compound, theory, density of states within about 0.2 eV of the Fermi level [states/eV per atom], mean Fermi velocity [10⁵ m/s]
CrB-type nickel monoboride, WC, 0.284, 4.555